Crystal; Functional; Compression modulus [GPa]
rock-salt vanadium carbide; DFT (r2SCAN); 323